Calculated properties

OH-terminated amorphous Al2O3 (7.2 OH nm⁻²), reaction Mo(CO)6 → Mo(CO)5* + CO at a full inhibitor layer of octylphosphonic acid (bound by OctPO3H2 → OctPO3H2*; 4.5 per nm²), less one molecule per cell,, supercell area of 1.11 nm²
functional: optB88-vdW//r2SCAN+rVV10
remark: not checked against measurements; a higher saddle may lie on the way; an unconfirmed saddle; one patch of a glass that a learned potential made; the reference layer relaxed to a lower form; the slab has a lower form
energy of the transition state with respect to the separated reactants: 1.56 eV
ΔE‡ (from the adsorbed state): 2.40 eV

Si0.5Ge0.5(100) surface with each dimer's Si bearing OH and its Ge bearing H, on alternate sides of the dimer row, reaction MoOCl4 → MoOCl3* + Cl* (opening one of the surface's Si-Ge bonds), supercell area of 1.22 nm²
functional: rev-vdW-DF2//r2SCAN+rVV10
remark: r2SCAN+rVV10 missed its lab check on barriers; a lower path may exist; one random arrangement of the alloy; the saddle covers only part of the step; the saddle may be that of another motion
energy of the transition state with respect to the separated reactants: -0.20 eV

amorphous WO3 slab with a surface OH density of 4.1 per nm², modeling the native oxide on tungsten, reaction O-H* + MoCl5 → O-MoCl4* + HCl at a full inhibitor layer of 3-hexyne (bound by hexyne + H* → C6H11*; 2.7 per nm²), less one molecule per cell,, supercell area of 1.46 nm²
functional: r2SCAN+rVV10
remark: not checked against measurements; from a constrained structure, not a true saddle; one patch of a glass that a learned potential made; the products lie above the transition state
energy of the transition state with respect to the separated reactants: 0.02 eV
transition-state destabilization by the inhibitor (positive if raised), inhibited minus uninhibited surface at their respective best sites: 0.22 eV

a-Si3N4 surface bearing 4.3 NH2 groups and 4.3 NH groups per nm², reaction [C9H21NO3Si]H* + Ru(EtCp)2 → [C9H21NO3Si]Ru(EtCp)* + EtCpH (Ru(EtCp)2 = bis(ethylcyclopentadienyl)ruthenium) at a full inhibitor layer of (3-aminopropyl)triethoxysilane (bound by APTES → SiC9H22NO3* + H*; 1.7 per nm²), less one molecule per cell,, supercell area of 1.16 nm²
functional: HSE06-D3(BJ)//r2SCAN+rVV10
remark: not checked against measurements; its edge-sharing tetrahedra may be unusually reactive; one patch of a glass that a learned potential made; the slab has a lower form
energy of the transition state with respect to the separated reactants: 2.29 eV
ΔE‡ (from the adsorbed state): 3.55 eV
reaction energy from the separated reactants to the adsorbed products: 1.91 eV
net reaction energy with reactants and products at infinite separation: 2.42 eV